{"formula": "wurtzite GaN", "case": "interstitial H, defect charge -1, point group C3v", "xc": "HSE06 at r2SCAN's lattice", "mean H–Ga distance (defect H to 3 Ga neighbours) [angstrom]": 1.834}